Simulation summary

bare Mo(110), reaction MoO2Cl2 → MoO2Cl* + Cl* at a full inhibitor layer of pivalic acid (bound by tBuCOOH → C5H9O* + O* + ½ H2; 2.6 per nm²), less one molecule per cell,, 1.54 nm² cell by optB88-vdW//r²SCAN+rVV10 (remark: not checked against measurements) -> energy change of reaction from isolated reactants to adsorbed products -4.46 eV